compound & space group & case & theory & remark & result \\
\hline
D022 VAl₃ & - & under biaxial strain of +1% in the (110) plane & WC & - & average DOS within approximately ±0.2 eV of the Fermi level 0.255 states/eV per atom; Fermi velocity averaged over the Fermi surface 1.989 10⁵ m/s \\
L12 TiNi3 & Pm-3m & - & LDA & - & average DOS within approximately ±0.2 eV of the Fermi level 0.513 states/eV per atom; Fermi velocity averaged over the Fermi surface 1.875 10⁵ m/s \\
Nb₂Pd & I4/mcm & - & LDA & doubtful: the average over energy may be far from the value at the Fermi level itself, and can even change the other way & average DOS within approximately ±0.2 eV of the Fermi level 1.139 states/eV per atom \\
AgCuAl & Ama2 & - & r2SCAN+SOC & - & average DOS within approximately ±0.2 eV of the Fermi level 0.247 states/eV per atom \\
NbPt & P2/m & - & AM05 & - & average DOS within approximately ±0.2 eV of the Fermi level 0.570 states/eV per atom \\
NbPt₂Zn₃ & P4/mmm & cell parameters taken from NbNi₂Zn₃ & HSE12s & - & average DOS within approximately ±0.2 eV of the Fermi level 0.227 states/eV per atom \\
VNi & P21/m & +1.6% uniaxial strain along [010] & r2SCAN+rVV10 & - & average DOS within approximately ±0.2 eV of the Fermi level 1.167 states/eV per atom; Fermi velocity averaged over the Fermi surface 2.573 10⁵ m/s; ΔE vs. the undeformed cell 3.034 meV atom⁻¹; uniaxial stress σ (positive in tension) 5.119 GPa \\
VSn₂S₆ & R-3 & cell parameters taken from ZrSn₂S₆ & r2SCAN+D3(BJ) & - & average DOS within approximately ±0.2 eV of the Fermi level 0.383 states/eV per atom \\
AuInGeO₄ & I-4 & - & GGA-PBEsol & - & average DOS within approximately ±0.2 eV of the Fermi level 0.372 states/eV per atom \\
ZrAuAl & P63/mmc & - & BEEF-vdW & - & average DOS within approximately ±0.2 eV of the Fermi level 0.879 states/eV per atom; G_Hill 48.45 GPa; Young's modulus E in the Hill approximation 127.9 GPa; stiffness matrix element C11 220.5 GPa; stiffness matrix element C12 78.45 GPa; stiffness matrix element C13 99.25 GPa \\
HfV₂Ga₄ & I4/mmm & - & r²SCAN & - & average DOS within approximately ±0.2 eV of the Fermi level 0.337 states/eV per atom \\
Mg₂Cu₃As & R-3m & - & LDA & - & average DOS within approximately ±0.2 eV of the Fermi level 0.268 states/eV per atom \\